tetragonal Zr₃CN₂ in I4/mmm, no. 139 / DFT (r2SCAN) / formation energy from the elements -1.67 eV per atom
Pd3Po2 in R32 / DFT (r2SCAN) / formation energy from the elements -0.24 eV per atom
InSbS3 in Pnma / HSE06+D3 / formation energy from the elements -0.52 eV per atom
celestine (strontium sulfate) / r2SCAN+rVV10 / formation energy from the elements -2.49 eV per atom; vs measured: formation enthalpy -1453.1 kJ/mol (298 K)
LaAcTe in I4/mmm / r2SCAN+rVV10 / formation energy from the elements -1.16 eV per atom
tetragonal BaTl₇Pb in I4mm, no. 107 / DFT (r2SCAN) / formation energy from the elements -0.11 eV per atom
orthorhombic Lu₂NiBeB₈ in Amm2, no. 38 / DFT (r2SCAN) / formation energy from the elements -0.55 eV per atom
orthorhombic LiGa(CN₂)₂ in C222, no. 21 / rev-vdW-DF2 / formation energy from the elements -0.30 eV per atom
rhombohedral Cs₄ZnP₂ in R-3m, no. 166 / r2SCAN+rVV10 / formation energy from the elements -0.53 eV per atom
hexagonal SrZnSi in P6₃/mmc, no. 194 / r2SCAN+rVV10 / formation energy from the elements -0.52 eV per atom
orthorhombic Mg₂RuH₄ in Cmcm, no. 63 / DFT (r2SCAN) / formation energy from the elements -0.39 eV per atom
trigonal Cd₂SeBr₂ in P3m1, no. 156 / HSE06+D3 / formation energy from the elements -0.75 eV per atom